Calculated properties

r2SCAN+rVV10 predicts that tetragonal BiFeO3 (space group P4mm, #99) (-1.5% strain applied along the [100] axis) has an electron band mass of 1.65 m_e.

r2SCAN+D3(BJ) gives orthorhombic C3H20N4O10 (space group Fmm2, #42) (pressurized to 3 GPa) an electron band mass of 0.64 m_e.

DFT (PBEsol) predicts that Al6BAs7 (space group R3m) (+2.25% biaxial strain in the (0001) plane) (remark: doubtful: the gap is so narrow that the bands may be inverted) has an electron band mass of 0.08 m_e.

vdW-DF2 predicts that Ca3GeO5 (space group P-43m) (-1.5% biaxial strain in the (001) plane) has an electron band mass of 0.43 m_e.

DFT (PBEsol) predicts that Ca2ZrSnS6 (space group P21/c) (-0.8% biaxial strain in the (001) plane) has an electron band mass of 0.52 m_e.

hybrid DFT (HSE06) predicts that Ga4GeSb2Se (space group I-42m) has an electron band mass of 0.04 m_e.

HSE06+D3(BJ) predicts that C3H5As3O8 (space group Cmc21) has an electron band mass of 0.91 m_e.

DFT (r2SCAN) predicts that cubic Cs2SiF6 (space group Fm-3m, #225) has an electron band mass of 0.52 m_e.

hybrid DFT (HSE06) gives orthorhombic Sn2MgO3 (space group Pmn21, #31) (+2% (001) biaxial strain, out-of-plane dimension fixed) (remark: doubtful) an electron band mass of 0.48 m_e.

DFT (PBEsol) predicts that trigonal LaSiTe3 (space group P-31m, #162) has an electron band mass of 0.50 m_e.

DFT (PBEsol) predicts that elpasolite Cs2NaYBr6 (-0.8% (001) biaxial strain) has an electron band mass of 1.15 m_e.

DFT (PBEsol) gives tetragonal SnGe2SiO8 (space group P-4, #81) an electron band mass of 0.58 m_e.

DFT (r2SCAN) predicts that Pb3STe2 (space group P3m1) has an electron band mass of 0.37 m_e.

r2SCAN+D3(BJ) gives monoclinic CCl3F3Si (space group C2/m, #12) (+1.6% strain applied along the [100] axis) an electron band mass of 2.10 m_e.

PBEsol+D3(BJ) gives cubic SiCl4 (space group I-43m, #217) (pressurized to 1 GPa) an electron band mass of 3.34 m_e.

SCAN gives Cd6S2SeTe3 (space group P3m1) an electron band mass of 0.09 m_e.

DFT (PBEsol) gives orthorhombic CsMg3CdAs3 (space group Pmm2, #25) an electron band mass of 0.34 m_e.

DFT (r2SCAN) gives orthorhombic Pb2ZrSnO6 (space group Pmm2, #25) (-1% (001) biaxial strain) an electron band mass of 0.35 m_e.

DFT (r2SCAN) gives monoclinic Zn2GaAl3O8 (space group Cm, #8) (at the lattice parameters of Zn2InAl3O8) an electron band mass of 0.31 m_e.

hybrid DFT (HSE06) gives orthorhombic ordered Hf0.25Ti0.75O2 (space group Immm, #71) (+0.8% strain applied along the [100] axis) an electron band mass of 1.01 m_e.

rev-vdW-DF2 predicts that Y3ScIn4O12 (space group Pm) has an electron band mass of 0.40 m_e.

hybrid DFT (HSE06) predicts that hexagonal β-CuCNS (applied [0001]–[11-20] shear of +1.12%) has an electron band mass of 0.79 m_e.

r2SCAN+D3(BJ) predicts that triclinic C12H10I2ZnN2O4 (space group P-1, #2) has an electron band mass of 2.54 m_e.

DFT (PBEsol) predicts that monoclinic Ba2Na2Te2Se (space group C2/m, #12) (remark: doubtful) has an electron band mass of 0.25 m_e.

rev-vdW-DF2 predicts that triclinic C32H30O8S2 (space group P-1, #2) (pressurized to 0.5 GPa) (remark: doubtful: the k-points may have missed a band edge, or a crossing of bands) has an electron band mass of 4.10 m_e.

hybrid DFT (HSE06) gives Mg2CuInS4 (space group I-42m) an electron band mass of 0.23 m_e.

DFT (PBEsol) predicts that BeCN2 (space group I-42d) (+0.75% biaxial strain in the (001) plane) has an electron band mass of 0.92 m_e.

DFT (r2SCAN) predicts that orthorhombic WSO6 (space group Cmmm, #65) has an electron band mass of 0.55 m_e.

MVS gives CdBiO2F (space group P21/m) an electron band mass of 0.99 m_e.

HISS gives C5H4N2O3S2 (space group P-1) an electron band mass of 2.51 m_e.

HSE06+D3(BJ) gives triclinic C22H12S4 (space group P-1, #2) an electron band mass of 3.23 m_e.

r2SCAN+D3(BJ) predicts that C28H24N2O4Se4 (space group P-1) (remark: doubtful) has an electron band mass of 2.11 m_e.